- α-cristobalite SiO2(101) with 4.9 F per nm², etch step (*O)SiF3 + HCl(g) → *OH + SiClF3(g) (HCl breaking the last Si-O back bond; once the site has reacted with 2 HF), 1.63 nm² cell: HSE06-D3(BJ)//r2SCAN+rVV10 with a CCSD(T) cluster correction (remark: r2SCAN+rVV10 missed its lab check on barriers) activation barrier relative to the adsorbed reactants 1.57 eV, E(TS) − E(separated reactants) 1.34 eV, transition-state energy relative to the adsorbed products 1.18 eV, ΔE$_{overall}$ (maximum of later-state minus earlier-state energy, incl. desorption) 1.57 eV
- clean (110)-oriented GaAs surface, reaction Zn(CH3)2(g) → ZnCH3* + CH3* (dissociative adsorption; ZnCH3 goes to the As atom and CH3 to the Ga atom) at two bonded surface atoms (bare Ga and bare As), in-plane supercell area 1.35 nm²: ωB97M-V//r2SCAN+rVV10 (remark: r2SCAN+rVV10 missed its lab check on barriers; a barrierless path may exist; a lower path may exist) activation barrier relative to the adsorbed state 0.02 eV, apparent activation energy (TS relative to the separated reactants) -0.48 eV, reverse barrier 0.94 eV, energetic span of the reaction path (largest rise from any state to a later one) 0.02 eV